Simulation summary

short-circuited capacitor of tetragonal P4mm PbZr0.5Ti0.5O3(001) with Ir-terminated IrAl(001) electrodes, 17 cation planes thick, ending in (Zr,Ti)O2, ordered alloy, CsCl-type IrAl strained to fit the film, abrupt single-domain model, at the interface that the polarization points toward | r2SCAN+rVV10 (remark: not checked against measurements; the electrode is strained by up to 5.7%) | area-normalised count of contacts from film oxygen to electrode iridium 12.6 per nm² | shortest O(film)–Ir(electrode) distance 2.20 Å | ⟨d⟩ of O(film)–Ir(electrode) contacts 2.20 Å | area-normalised count of contacts from film titanium to electrode iridium 12.6 per nm² | shortest Ti(film)–Ir(electrode) distance 2.72 Å | ⟨d⟩ of Ti(film)–Ir(electrode) contacts 2.72 Å
MFM capacitor at 0 V (ferroelectric: Pca21 Hf0.5Zr0.5O2 (111), both electrodes: Ir (111)), 6 cation planes thick, ordered alloy, fcc Ir strained to fit the film, abrupt single-domain model, polarization counted from cubic fluorite, with 1/2 O removed for each outermost cation at its top interface, polarized toward the top interface, at the interface that the polarization points toward | r2SCAN+rVV10 (remark: not checked against measurements) | area-normalised count of contacts from film oxygen to electrode iridium 2.2 per nm² | shortest O(film)–Ir(electrode) distance 2.18 Å | ⟨d⟩ of O(film)–Ir(electrode) contacts 2.18 Å | area-normalised count of contacts from film hafnium to electrode iridium 19.9 per nm² | shortest Hf(film)–Ir(electrode) distance 2.60 Å | ⟨d⟩ of Hf(film)–Ir(electrode) contacts 3.23 Å
short-circuited Ir(001)/KNbO3(001)/Ir(001) capacitor with a tetragonal P4mm film, 16 cation planes thick, ending in NbO2 below and KO above, fcc Ir strained to fit the film, abrupt single-domain model, polarized toward the top interface, at the interface that the polarization points away from | r2SCAN+rVV10 (remark: not checked against measurements) | area-normalised count of contacts from film oxygen to electrode iridium 12.7 per nm² | shortest O(film)–Ir(electrode) distance 2.09 Å | ⟨d⟩ of O(film)–Ir(electrode) contacts 2.09 Å | area-normalised count of contacts from film niobium to electrode iridium 25.4 per nm² | shortest Nb(film)–Ir(electrode) distance 2.89 Å | ⟨d⟩ of Nb(film)–Ir(electrode) contacts 2.90 Å